Computed values

[r2SCAN] amorphous indium-zinc oxide (1:3 In:Zn), O atom (bonded to 2 In and 2 Zn; 3.98 Å from the defect) at an O vacancy (charge +2; the missing O was bonded to 4 In; nearest metals In at 2.2 Å, In at 2.5 Å, In at 2.6 Å, In at 2.6 Å and Zn at 2.9 Å) (remark: such values missed their lab check; a learned potential made the glass): ¹⁷O quadrupolar coupling constant C_Q = 3.04 MHz, asymmetry parameter of the nuclear quadrupole interaction = 0.69
[binary-encounter-Bethe (BEB) theory on Hartree-Fock orbitals with an ωB97M-V threshold] gaseous BMe(NH2), name: amido(methyl)boron (remark: not checked against measurements): electron-impact ionization rate constant (Maxwellian EEDF, T_e = 2 eV) = 4.7e-16 m³/s, electron-impact ionization rate constant (Maxwellian EEDF, T_e = 3 eV) = 2.5e-15 m³/s, electron-impact ionization rate constant (Maxwellian EEDF, T_e = 5 eV) = 1.2e-14 m³/s, electron-impact ionization rate constant (Maxwellian EEDF, T_e = 10 eV) = 5.6e-14 m³/s
[scalar-relativistic ωB97M-V] Ga–Se pair (neutral atoms, isolated), lowest-lying state found, measured from the free-atom dissociation limit (remark: not checked against measurements): two-body interaction energy at 0.6 Å separation = 935.7 eV, two-body interaction energy at 0.7 Å separation = 543.7 eV, two-body interaction energy at 0.8 Å separation = 305.3 eV, two-body interaction energy at 0.9 Å separation = 178.7 eV, two-body interaction energy at 1 Å separation = 108.8 eV, two-body interaction energy at 1.1 Å separation = 68.03 eV
[r²SCAN+rVV10//rev-vdW-DF2] loss of Cl from Al(CH3CH(CH2)CH3)3Cl* to form Al(CH3CH(CH2)CH3)3* + Cl* on the RhAl(110) facet with a mixed aluminum–rhodium top layer (remark: the same calculation in rev-vdW-DF2 missed its lab check; the barrier may be too low, as DFT didn't follow the whole path): E_TS − E_IS, with the adsorbed reactant as initial state = 0.47 eV
[HSE06 (relaxed in HSE06)] an interstitial O2 molecule in amorphous In-Ga-Zn oxide (In:Ga:Zn = 2:1:2), at a site beside a void where it rests at charge 0 as a triplet O2 molecule, with O bonded to Zn at 2.45 Å, and O bonded to no metal, Fermi level at the conduction band minimum, against O2 gas (remark: a learned potential made the glass; not checked against measurements, and a related check on crystals missed; without dispersion; one site in one model): energy required to form the defect in charge state -1 = 0.87 eV, energy required to form the defect in charge state -2 = 0.60 eV
[ωB97X-D3(BJ)] gaseous Ni(tmeda)(CH3O)Cl, tmeda: tetramethylethylenediamine: net dipole moment = 6.82 D
[HSE06] F on O's site in amorphous In-Ga-Zn oxide (In:Ga:Zn = 2:2:1), mean over 3 sites with 1 In + 2 Ga around the replaced O (remark: a learned potential made the glass; not checked against measurements; some sites trap no further electrons; some of its traps are shallow in r2SCAN, and may ionise in a larger cell): (+/−) thermodynamic transition level below the conduction band edge = -0.82 eV
[LDA on r²SCAN+rVV10 geometries] a free-standing (100) film of 4 cation layers cut from tetragonal (P42/nmc) HfO2, indexed on a 3.6 × 3.6 × 5.2 Å cell, bare (remark: not checked against measurements): ΔE_bulk of the parent phase relative to the m-phase (P21/c) = 114.6 meV per cation
[B2GP-PLYP-D3(BJ)//ωB97X-D3(BJ)] gas-phase dissociative electron attachment e⁻ + SbEt → Sb⁻ + C2H5 (remark: not checked against measurements): thermodynamic threshold (T = 0 K) = 0.92 eV
[LAK on r²SCAN geometries] amorphous InGaZnO_x (In/Ga/Zn molar ratio 2/1/1), In atom (bonded to 5 O at 2.06 to 2.24 Å), defect-free, melt-quenched sample 7 (remark: such values missed their lab check, which had only other elements; a learned potential made the glass): quadrupole coupling constant C_Q of ¹¹⁵In = 148 MHz
[r2SCAN] amorphous gallium-zinc oxide (1:2 Ga:Zn), 10 O atoms (those within 4 Å of the defect) at an O vacancy (charge +2; the missing O was bonded to 2 Ga and 2 Zn; nearest metals Zn at 1.6 Å, Zn at 2.1 Å, Ga at 2.4 Å, Ga at 2.9 Å and Zn at 3.1 Å) (remark: not checked against measurements; a learned potential made the glass; includes a lasting rearrangement of the glass; without the cell's charged background, about 0.2 eV higher per unit of positive charge): initial-state contribution to the mean oxygen 1s binding-energy shift from the same atoms in the absence of the defect = 0.10 eV
[r2SCAN] Ag on Ta's site in amorphous Ta50N32O18, mean over sites (remark: not checked against measurements; a learned potential made the glass; only 2 sites gave a value; sites were chosen for an easy hop of the host's atom): migration energy for exchange with a neighbouring Ta vacancy = 1.09 eV
[r²SCAN on HSE06 geometries] α-Al2O3 (space group R-3c), interstitial N, charge +1, spin 1, about C1 symmetry, nucleus: O with 4 Al at 1.87 to 1.99 Å, 2.47 Å from the atom with the most spin (remark: a lower, rearranged state exists; the ground state is unsure): ¹⁷O quadrupolar coupling constant C_Q = 2.19 MHz, Voronoi spin population of the atom = 0.050 electrons
[LAK + defect scattering theory] RhSi (space group Pnma), interstitial Cl (remark: not checked against measurements; only the initial slope, as a whole at.% may add far less; a host atom left its site as it relaxed; may depend on the cell's size): average residual resistivity per at.% over crystal directions, dilute limit = 312 μΩ cm per at.%
[r²SCAN on r²SCAN+rVV10 geometries] amorphous carbon-doped silicon oxide (SiCOH) with a methyl/Si molar ratio of one third (represented by Si30C10O55H30), one Xe atom, energetically preferred site in one glass model, centered 3.11 Å from the nearest atom of the unperturbed network, closest approach Xe–H at 3.24 Å (remark: not checked against measurements; the glass is a bond-switching model): solution energy (relative to the free gas, negative if bound) = -0.11 eV
[rev-vdW-DF2//r²SCAN+rVV10] bulk solid phase of NiCl2 (space group R-3m), etch reaction NiCl2(s) + 2 CH4(g) → Ni(CH3)2(g) + 2 HCl(g) (remark: only r2SCAN+rVV10 has a lab check's verdict; another spin state is close in energy): overall energy of reaction per atom etched = 4.94 eV